When rhombohedral Sb [R3̄m, no. 166] (+2.25% equibiaxial strain in (0001), other strain components zero) is calculated with WC, the energy relative to the unstrained cell is 11.55 meV/atom and the mean in-plane stress, positive in tension is 2.629 GPa.
When GeSSe [P3m1] is calculated with optB88-vdW, the elastic constant C44 is 9.03 GPa.
When W3MoSe12 [P4] (at 2 GPa) is calculated with PBE+D3(BJ), the volume is 25 Å³/atom.
When Fe₂CoNi [R3̄m, no. 166] is calculated with LAK, the density of states within about 0.2 eV of the Fermi level is 0.808 states/eV per atom, the mean Fermi velocity is 3.461 10⁵ m/s, the spin polarisation near the Fermi level is -71.57 % and the largest spin moment on one atom is 2.860 μB.